NH4I3 (Pnma): calculated and measured properties

Formation energy
- calculated, r²SCAN+rVV10: -0.387 eV/atom
- measured: -216 kJ/mol, or -0.28 eV/atom (formation enthalpy, orthorhombic)

Density
- calculated, r²SCAN+rVV10: 3.97 g/cm³
- measured: 3.75 g/cm³
- measured: 3.749 g/cm³ (298 K)
- measured: 3.817 g/cm³ (single crystal, X-ray density, X-ray diffraction)